compound  space group  system  theory  remark  result  expt.
In2Ga5P7  R3m, No. 160  -  GGA-PBEsol  doubtful  average ε∞ 10.99; long-wavelength index of refraction (isotropic average) 3.315  -
AlIn2GaS2Se4  P1, No. 1  -  r²SCAN+D3(BJ)-ATM  -  average ε∞ 5.966; long-wavelength index of refraction (isotropic average) 2.443  -
Sr2MgB2S6  C2/m, No. 12  -  r2SCAN meta-GGA  -  average ε∞ 4.669; long-wavelength index of refraction (isotropic average) 2.161  -
Ba2ZnTe2F2  P-4m2, No. 115  -  AK13  -  average ε∞ 4.787; long-wavelength index of refraction (isotropic average) 2.188  -
TiAs2O6F2  P-3  -  r2SCAN meta-GGA  -  average ε∞ 3.207; long-wavelength index of refraction (isotropic average) 1.791; optical birefringence (extraordinary minus ordinary) -0.253  -
Li2YScS4  P2/m  -  EV93  -  average ε∞ 5.832; long-wavelength index of refraction (isotropic average) 2.415  -
K2NaOBr  P4/mmm, No. 123  -  GGA-PBEsol  doubtful  average ε∞ 3.130; long-wavelength index of refraction (isotropic average) 1.769  -
Cs2CaO2  P-3m1  -  HLE16  -  average ε∞ 3.491; long-wavelength index of refraction (isotropic average) 1.868  -
BiSbNb2O8  I-4, No. 82  -  GGA-PBEsol  -  average ε∞ 7.122; long-wavelength index of refraction (isotropic average) 2.669; optical birefringence (extraordinary minus ordinary) -0.200  -
Cd3Zn2Te5  I-4m2  -  GGA-PBEsol  doubtful  average ε∞ 9.108; long-wavelength index of refraction (isotropic average) 3.018  -
BaSrPCl  R3m, No. 160  -  GGA-PBEsol  doubtful  average ε∞ 5.762; long-wavelength index of refraction (isotropic average) 2.400  -
Ca4Zn4S5Se3  P3m1  -  GGA-PBEsol  doubtful  average ε∞ 5.271; long-wavelength index of refraction (isotropic average) 2.296  -
BaZrO3  I4/mcm, No. 140  -  r²SCAN+D3(BJ)-ATM  -  average ε∞ 4.485; long-wavelength index of refraction (isotropic average) 2.118; optical birefringence (extraordinary minus ordinary) 0.002  BaZrO3 (Pm-3m): electronic permittivity = 4
YSbO4  I41/amd, No. 141  -  SOGGA  -  average ε∞ 3.989; long-wavelength index of refraction (isotropic average) 1.997; optical birefringence (extraordinary minus ordinary) 0.155  -
Ga2Al2PSbAs2  Fmm2, No. 42  -  GGA-PBEsol  doubtful  average ε∞ 12.03; long-wavelength index of refraction (isotropic average) 3.469  -
CsBaSbBr6  P312, No. 149  -  DFT-LDA  doubtful: it relaxed to a cell whose proportions differ from the given one's by over 8%  average ε∞ 3.558; long-wavelength index of refraction (isotropic average) 1.886; optical birefringence (extraordinary minus ordinary) -0.069  -
CsLiZnTe2  P3m1, No. 156  -  GGA-PBEsol  doubtful  average ε∞ 6.433; long-wavelength index of refraction (isotropic average) 2.536  -
K4SeSO6  P3m1, No. 156  -  r²SCAN+D3(BJ)  -  average ε∞ 2.483; long-wavelength index of refraction (isotropic average) 1.576; optical birefringence (extraordinary minus ordinary) -0.045  -
K2Li4LaAcAs4  C2/m  -  GGA-PBEsol  doubtful  average ε∞ 9.390; long-wavelength index of refraction (isotropic average) 3.064  -
Ag2HfWO6  R-3, No. 148  -  r2SCAN meta-GGA  -  average ε∞ 6.170; long-wavelength index of refraction (isotropic average) 2.484; optical birefringence (extraordinary minus ordinary) -0.009  -
RbLi2InBr6  R-3, No. 148  -  GGA-PBEsol  -  average ε∞ 3.097; long-wavelength index of refraction (isotropic average) 1.760; optical birefringence (extraordinary minus ordinary) -0.178  -
Zn5S3TeSe  P1, No. 1  -  r2SCAN meta-GGA  -  average ε∞ 6.174; long-wavelength index of refraction (isotropic average) 2.485  -
BeCdSeTe  Pmm2, No. 25  +0.5% uniaxial strain along [001]  GGA-PBEsol  doubtful  average ε∞ 7.950; long-wavelength index of refraction (isotropic average) 2.820  -
ZnY2O4  Fd-3m, No. 227  -  AM05  -  average ε∞ 4.217; long-wavelength index of refraction (isotropic average) 2.054; optical birefringence (extraordinary minus ordinary) 0.000  -